We ran r²SCAN with semicore states on a Ga atom (bonded to 4 O at 1.82 to 1.89 Å) in low-density amorphous InGaZnO₄ (5.53 g/cm³) (pristine, quenched model 7) (remark: such values missed their lab check; a learned potential made the glass) and found that its ⁷¹Ga quadrupole coupling constant (C_Q) is 15.0 MHz.